First-principles data

rev-vdW-DF2 run on atomic O adlayer on Si-terminated Mo5Si3(110), periodic surface cell of 1.01 square nanometres finished: work function (8.0 per nm²) = 5.38 eV, mean Bader charge per adsorbate (8.0 per nm²) = -1.51 e, work function (9.9 per nm²) = 5.66 eV, mean Bader charge per adsorbate (9.9 per nm²) = -1.47 e
rev-vdW-DF2 run on an adlayer of atomic Si on Si-terminated ZrSi2(021) (axes c < a < b), 0.92 nm² cell (remark: lies above a mixture of thinner and denser layers in rev-vdW-DF2) finished: work function (13.1 per nm²) = 4.67 eV, mean Bader charge per adsorbate (13.1 per nm²) = -0.07 e
rev-vdW-DF2 run on an adlayer of NH3 on Ru(10-15), 1.35 nm² cell (remark: at best metastable in rev-vdW-DF2; the program warned about an electronic state) finished: work function (8.9 per nm²) = 2.32 eV, mean Bader charge per adsorbate (8.9 per nm²) = -0.05 e
rev-vdW-DF2 run on atomic nitrogen overlayer on the rhodium (211) surface, periodic surface cell of 1.07 square nanometres (remark: the surface itself rearranges; lies above a mixture of thinner and denser layers in rev-vdW-DF2) finished: work function (11.2 per nm²) = 5.87 eV, mean Bader charge per adsorbate (11.2 per nm²) = -0.69 e
rev-vdW-DF2 run on Si/Ti-terminated Ti5Si3(0001) with an adlayer of Cl atoms, periodic surface cell of 1.44 square nanometres (remark: the surface itself rearranges; at best metastable in rev-vdW-DF2; the program warned about an electronic state; may be far too high, as forms that rebuild the surface were set aside) finished: work function (12.5 per nm²) = 5.96 eV, mean Bader charge per adsorbate (12.5 per nm²) = -0.61 e
rev-vdW-DF2 run on NH3-covered Ir(111), periodic surface cell of 1.03 square nanometres finished: work function (1.0 per nm²) = 4.73 eV, mean Bader charge per adsorbate (1.0 per nm²) = 0.22 e, work function (1.9 per nm²) = 3.92 eV, mean Bader charge per adsorbate (1.9 per nm²) = 0.19 e, work function (2.9 per nm²) = 3.31 eV, mean Bader charge per adsorbate (2.9 per nm²) = 0.17 e
rev-vdW-DF2 run on AlF adlayer on the Al/Co-terminated CoAl(110) surface, periodic surface cell of 0.91 square nanometres finished: work function (1.1 per nm²) = 5.49 eV, mean Bader charge per adsorbate (1.1 per nm²) = 0.74 e, work function (6.6 per nm²) = 4.59 eV, mean Bader charge per adsorbate (6.6 per nm²) = 0.76 e, work function (8.8 per nm²) = 4.34 eV, mean Bader charge per adsorbate (8.8 per nm²) = 0.65 e
rev-vdW-DF2//r²SCAN+rVV10 run on initially bare Mo(110), after adsorbing 10.7 Cl per nm², 0.84 nm² cell (remark: r2SCAN+rVV10 missed its lab check on level shifts) finished: work function = 5.37 eV, change in work function from the unmodified surface = 0.60 eV
rev-vdW-DF2 run on an adlayer of atomic Br on Al/Sc-terminated Al3Sc(111), 1.16 nm² cell (remark: lies above a mixture of thinner and denser layers in rev-vdW-DF2) finished: work function (8.6 per nm²) = 4.90 eV, mean Bader charge per adsorbate (8.6 per nm²) = -0.70 e
rev-vdW-DF2 run on SiH3 adlayer on Si-terminated C54-TiSi2(111), periodic surface cell of 1.36 square nanometres (remark: lies above a mixture of thinner and denser layers in rev-vdW-DF2) finished: work function (5.9 per nm²) = 4.52 eV, mean Bader charge per adsorbate (5.9 per nm²) = -0.14 e
rev-vdW-DF2 run on CsCl-type RuSi(110) (Ru/Si-terminated) with an atomic F adlayer, periodic surface cell of 0.97 square nanometres finished: work function (1.0 per nm²) = 5.47 eV, mean Bader charge per adsorbate (1.0 per nm²) = -0.87 e, work function (4.1 per nm²) = 6.26 eV, mean Bader charge per adsorbate (4.1 per nm²) = -0.85 e, work function (6.2 per nm²) = 6.66 eV, mean Bader charge per adsorbate (6.2 per nm²) = -0.84 e
r²SCAN+rVV10 run on initially bare Al(111), after adsorbing 29.0 O per nm², 0.83 nm² cell (remark: a rebuilt layer, which a real surface needn't reach; this method missed its lab check on level shifts) finished: work function = 2.82 eV, change in work function from the unmodified surface = -1.36 eV
r²SCAN+rVV10 run on pseudomorphic Mo/TiC(100) with a clean substrate surface, 3 ML film finished: work function = 4.06 eV, shortest distance from the first layer to substrate C = 2.06 Å, Bader charge per atom of the first layer = 0.24 e, magnitude of the top layer's Hirshfeld spin moment per atom = 0.75 μB, top layer's d-band centre relative to the Fermi level = -0.13 eV
r²SCAN+rVV10 run on pristine W(110), inhibitor layer of hexanethiol (bound by HexSH → C6H13S* + ½ H2), inhibitor coverage 0.7 nm⁻² (molecules), 1.48 nm² cell finished: work function = 4.08 eV
r2SCAN meta-GGA run on NTi (#225), free-standing (111) nanofilm (thickness 3.06 nm), 25-atomic-layer slab with two Ti-terminated surfaces (remark: this method missed its lab check on elements' work functions; magnetic here, unlike the bulk, perhaps spuriously) finished: work function = 4.49 eV
PBEsol on rescaled r²SCAN geometries run on Si2W (#139), free-standing (110) nanofilm (thickness 1.14 nm), 5 ML thick (remark: this method missed its lab check on elements' work functions) finished: work function = 4.37 eV
rev-vdW-DF2 run on SiCl adsorbate layer on the Si termination of HfSi(210) (axis convention b < c < a), periodic surface cell of 1.07 square nanometres finished: work function (6.5 per nm²) = 5.15 eV, mean Bader charge per adsorbate (6.5 per nm²) = -0.33 e, work function (9.4 per nm²) = 5.63 eV, mean Bader charge per adsorbate (9.4 per nm²) = -0.24 e, work function (11.2 per nm²) = 5.48 eV, mean Bader charge per adsorbate (11.2 per nm²) = -0.19 e
rev-vdW-DF2 run on an adlayer of CN on Mo/N-terminated β-Mo2N(001), 1.08 nm² cell (remark: the surface itself rearranges; at best metastable in rev-vdW-DF2; a forced packing, past saturation) finished: work function (14.8 per nm²) = 9.28 eV, mean Bader charge per adsorbate (14.8 per nm²) = -0.65 e
r²SCAN+rVV10 run on pseudomorphic niobium on rhodium (110), 3 ML film (remark: the slab's magnetism may be an artefact) finished: work function = 4.04 eV, shortest distance from the first layer to substrate Rh = 2.68 Å, Bader charge per atom of the first layer = 0.74 e, magnitude of the top layer's Hirshfeld spin moment per atom = 0.45 μB, top layer's d-band centre relative to the Fermi level = 0.77 eV
RPBE//r²SCAN+rVV10 run on initially clean RuAl(110) after adsorption of 1.0 N atoms per nm², in-plane supercell area: 1.00 nm2 (remark: r2SCAN+rVV10 missed its lab check on level shifts; r2SCAN+rVV10's magnetism here may be an artefact) finished: work function = 4.70 eV, change in work function from the unmodified surface = 0.12 eV
rev-vdW-DF2 run on Co/Si-terminated CoSi(100) with an adlayer of H atoms, periodic surface cell of 1.17 square nanometres finished: work function (0.9 per nm²) = 4.83 eV, mean Bader charge per adsorbate (0.9 per nm²) = -0.46 e, work function (7.7 per nm²) = 4.93 eV, mean Bader charge per adsorbate (7.7 per nm²) = -0.28 e, work function (10.2 per nm²) = 4.95 eV, mean Bader charge per adsorbate (10.2 per nm²) = -0.25 e
r2SCAN meta-GGA run on AlTi (#123), freestanding NW (wire axis ∥ [001], D = 0.45 nm), indices of the four-atom cell, 4 atoms per repeat, as Al2Ti2 (remark: this method missed its lab check on elements' work functions; magnetic here, unlike the bulk, perhaps spuriously) finished: work function = 3.47 eV
r²SCAN+rVV10 run on pseudomorphic Au on Al(110), 1 monolayer finished: work function = 4.79 eV, shortest distance from the first layer to substrate Al = 2.63 Å, magnitude of the top layer's Hirshfeld spin moment per atom = 0.00 μB, top layer's d-band centre relative to the Fermi level = -5.00 eV
rev-vdW-DF2 run on adlayer of CH3O on Si-terminated PtSi(011) (axes b < a < c), periodic surface cell of 1.58 square nanometres finished: work function (5.1 per nm²) = 4.03 eV, mean Bader charge per adsorbate (5.1 per nm²) = -0.79 e